Simulation summary

Within SevenNet-0 (machine-learned potential), NbZr3O8 (space group R-3m) is found to have a cell volume per atom of 11.2 Å³ per atom. Within DFT (PBEsol), ZrTiSi4 (space group Amm2) is found to have a cell volume per atom of 15.2 Å³ per atom. Within MACE-MPA-0 (machine-learned potential), AgNaSe (space group P4/nmm, no. 129) is found to have a cell volume per atom of 22.3 Å³ per atom. Within DFT-LDA, 2H-WTe₂ is found to have a cell volume per atom of 23.9 Å³ per atom. Mg2AsI (space group R3m) was studied in DFT (PBEsol), where its cell volume per atom equals 31.2 Å³ per atom. Within GFN1-xTB (tight binding), ordered Sn₀.₂Ge₀.₄Si₀.₄ (space group R3m, no. 160) (-2.4% equibiaxial strain in (0001)) is found to have a cell volume per atom of 24.0 Å³ per atom. ordered Sc₀.₆Ga₀.₂Al₀.₂N (space group I4mm, no. 107) (+0.75% equibiaxial strain in (001)) was studied in MACE-MPA-0+D3(BJ) (machine-learned potential), where its cell volume per atom equals 10.6 Å³ per atom. Within DFT (PBEsol), NbTa₂TiC₄ (space group Cm, no. 8) (-1.5% equibiaxial strain in (010)) is found to have a cell volume per atom of 10.5 Å³ per atom.